Calculated properties

Q: What does DFT (PBEsol) give for SrGeBr6 (R-3m)?
A: The elastic constant C$_{44}$ is 5.76 GPa.

Q: What does PET-OMat-S (machine-learned potential) give for PbHgS$_2$ (P3m1, trigonal)?
A: The elastic constant C$_{44}$ is 10.73 GPa, the Hill-averaged Poisson ratio is 0.354, the longitudinal sound speed in the polycrystalline material is 2.939 km s⁻¹, the speed of sound (shear waves, polycrystal) is 1.396 km s⁻¹ and the Θ$_D$ (elastic) is 154.6 K.

Q: What does SevenNet-l3i5 (machine-learned potential) give for Sc6AsN5 (P31m)?
A: The elastic constant C$_{44}$ is 44.07 GPa, the Hill-averaged Poisson ratio is 0.381, the longitudinal sound speed in the polycrystalline material is 6.423 km s⁻¹, the speed of sound (shear waves, polycrystal) is 2.817 km s⁻¹ and the Θ$_D$ (elastic) is 375.7 K.

Task: estimate the HSE06 hybrid DFT result for Nb$_3$Ru$_4$Al (R$\bar{3}$m, rhombohedral).
Answer: elastic constant C$_{44}$ 47.45 GPa, Hill-averaged Poisson ratio 0.374, longitudinal sound speed in the polycrystalline material 6.016 km s⁻¹, speed of sound (shear waves, polycrystal) 2.700 km s⁻¹ and Θ$_D$ (elastic) 368.3 K

Q: What does MACE-MPA-0 (machine-learned potential) give for Zr$_2$WAu (P4/mmm, tetragonal)?
A: The elastic constant C$_{44}$ is 51.04 GPa, the Hill-averaged Poisson ratio is 0.318, the longitudinal sound speed in the polycrystalline material is 4.013 km s⁻¹, the speed of sound (shear waves, polycrystal) is 2.072 km s⁻¹ and the Θ$_D$ (elastic) is 257.4 K.

Q: What does DFT (PBEsol) give for ordered In$_{0.8}$Ga$_{0.2}$Sb$_{0.8}$As$_{0.2}$ (I$\bar{4}$m2, tetragonal)?
A: The elastic constant C$_{44}$ is 29.15 GPa, the Hill-averaged Poisson ratio is 0.291, the H$_V$ (empirical estimate) is 3.380 GPa, the longitudinal sound speed in the polycrystalline material is 3.672 km s⁻¹, the speed of sound (shear waves, polycrystal) is 1.992 km s⁻¹ and the Θ$_D$ (elastic) is 208.2 K.

Q: What does MACE-MPA-0 (machine-learned potential) give for LaIr$_2$Zn$_2$ (I4/mmm, tetragonal)?
A: The elastic constant C$_{44}$ is 15.33 GPa and the Hill-averaged Poisson ratio is 0.413.

Q: What does MACE-MPA-0 (machine-learned potential) give for V$_3$RuNi$_3$Si$_5$ (R3m, rhombohedral)?
A: The elastic constant C$_{44}$ is 33.83 GPa, the Hill-averaged Poisson ratio is 0.389, the longitudinal sound speed in the polycrystalline material is 5.463 km s⁻¹, the speed of sound (shear waves, polycrystal) is 2.331 km s⁻¹ and the Θ$_D$ (elastic) is 324.2 K.

Task: estimate the r2SCAN+rVV10 result for Li2ReBr6 (P-31m) (remark: not the ground state).
Answer: elastic constant C$_{44}$ 3.70 GPa, maximum site-projected spin moment 2.199 μ_B and Hill-averaged Poisson ratio 0.267

When ZrN (Fm-3m) is measured, the C44 is 138 GPa (rock salt), the Poisson's ratio is 0.25 and the Debye temperature is 515 K (B1, calorimetric, computed per mole of metal atoms only, low-temperature specific heat).
Task: estimate the DFT (PBEsol) result for rocksalt zirconium(III) nitride (Fm$\bar{3}$m, cubic).
Answer: elastic constant C$_{44}$ 124.6 GPa, Hill-averaged Poisson ratio 0.250, longitudinal sound speed in the polycrystalline material 8.108 km s⁻¹, speed of sound (shear waves, polycrystal) 4.683 km s⁻¹ and Θ$_D$ (elastic) 679.9 K

Q: What does PET-OMAD-S (machine-learned potential) give for Ta$_2$V$_2$C$_3$ (R3m, rhombohedral)?
A: The elastic constant C$_{44}$ is 19.11 GPa and the Hill-averaged Poisson ratio is 0.394.

Q: What does PET-OMat-S (machine-learned potential) give for NiAgIr$_6$ (P4/mmm, tetragonal) (at the lattice parameters of PtAgIr$_6$)?
A: The elastic constant C$_{44}$ is 108.2 GPa, the Hill-averaged Poisson ratio is 0.311, the longitudinal sound speed in the polycrystalline material is 4.366 km s⁻¹, the speed of sound (shear waves, polycrystal) is 2.287 km s⁻¹ and the Θ$_D$ (elastic) is 309.1 K.

Task: estimate the PET-MAD-S 1.6 (machine-learned potential) result for ordered In$_{0.4}$Ga$_{0.6}$P$_{0.8}$Sb$_{0.2}$ (R3m, rhombohedral).
Answer: elastic constant C$_{44}$ 32.64 GPa, Hill-averaged Poisson ratio 0.269, H$_V$ (empirical estimate) 5.341 GPa, longitudinal sound speed in the polycrystalline material 4.874 km s⁻¹, speed of sound (shear waves, polycrystal) 2.739 km s⁻¹ and Θ$_D$ (elastic) 314.1 K

Q: What does SevenNet-l3i5 (machine-learned potential) give for Ir$_8$Ag (I4/mmm, tetragonal)?
A: The elastic constant C$_{44}$ is 127.1 GPa, the Hill-averaged Poisson ratio is 0.357, the longitudinal sound speed in the polycrystalline material is 4.512 km s⁻¹, the speed of sound (shear waves, polycrystal) is 2.125 km s⁻¹ and the Θ$_D$ (elastic) is 290.4 K.

Q: What does SevenNet-l3i5 (machine-learned potential) give for RbKSc2As2O (I4mm)?
A: The elastic constant C$_{44}$ is 11.17 GPa, the Hill-averaged Poisson ratio is 0.243, the longitudinal sound speed in the polycrystalline material is 4.121 km s⁻¹, the speed of sound (shear waves, polycrystal) is 2.399 km s⁻¹ and the Θ$_D$ (elastic) is 274.1 K.

Task: estimate the MACE-MPA-0 (machine-learned potential) result for rhombohedral Ca₂IrZnO₆ (calcium iridium zinc oxide) (R3, rhombohedral).
Answer: elastic constant C$_{44}$ 28.70 GPa, Hill-averaged Poisson ratio 0.357, longitudinal sound speed in the polycrystalline material 5.004 km s⁻¹, speed of sound (shear waves, polycrystal) 2.361 km s⁻¹ and Θ$_D$ (elastic) 343.0 K